{"formula": "H/Si(100)-(2×1) at one H per dimer atom", "case": "reaction Si-H* + HfCp2Cl2 → Si-Cl* + HfH(C5H5)2Cl (HfCp2Cl2 = dichlorobis(cyclopentadienyl)hafnium), 1.18 nm² cell, gas at 10 Pa", "xc": "transition-state theory on ωB97M-V//r2SCAN+rVV10", "remark": "r2SCAN+rVV10 missed its lab check on sticking probabilities", "log₁₀ of the net reaction rate per surface site (s⁻¹) at 150 °C, side reactions ignored": -10.4, "log₁₀ of the net reaction rate per surface site (s⁻¹) at 250 °C, side reactions ignored": -8.7, "log₁₀ of the net reaction rate per surface site (s⁻¹) at 350 °C, side reactions ignored": -7.5, "log₁₀ of the net reaction rate per surface site (s⁻¹) at 450 °C, side reactions ignored": -6.7}
{"formula": "all-amorphous HfO2-on-InGaZn4O7 stack", "case": "mean line of the regular O atoms inside the amorphous InGaZn4O7 in a stack", "xc": "PBEsol ΔSCF on HSE06 geometries", "remark": "one small model of the interface", "binding energy (BE) of oxygen 1s electrons referred to the top of the valence band of amorphous InGaZn4O7, calibrated using one measured line [eV]": 529.04}
{"formula": "4H-SiC", "sg": "#186", "case": "tungsten substituting for silicon, 4H polytype, charge -1, spin 3/2, on the hexagonal site of Si, about C3v symmetry", "xc": "PBEsol on HSE06 geometries", "remark": "a mean over unlike nuclei or directions", "spin population summed over all C atoms [electrons]": 0.70, "spin population summed over all Si atoms [electrons]": 0.89, "spin population summed over all W atoms [electrons]": 1.41}
{"formula": "β-Si3N4(0001) surface terminated with 6.0 OH nm⁻² and 6.0 NH nm⁻²", "case": "reaction O-H* + Ru(EtCp)2 → O-Ru(EtCp)* + EtCpH (Ru(EtCp)2 = bis(ethylcyclopentadienyl)ruthenium), 1.50 nm² cell", "xc": "r2SCAN+rVV10", "remark": "the slab has a lower form", "ΔE_ZPE of the transition state with respect to the isolated reactants [eV]": 0.00}